Simulation summary

| formula | space group | system | method | calculated minimum direct band gap [eV] |
|---|---|---|---|---|
| CSe2 | Cmce | at a pressure of 1.5 GPa | HSE06+D3 | 2.657 |